Simulation summary

| crystal | space group | theory | result |
|---|---|---|---|
| B1 Si1 U1 | P6$_3$/mmc | DFT (r2SCAN) | formation energy -0.46 eV/atom |
| LaCuAu | P63/mmc | DFT (r2SCAN) | formation energy -0.60 eV/atom |
| Co6 La1 | C2/m | DFT (PBE) | formation energy 0.08 eV/atom |
| delafossite AgScO2 | R-3m | DFT (r2SCAN) | volume 13.8 Å³/atom |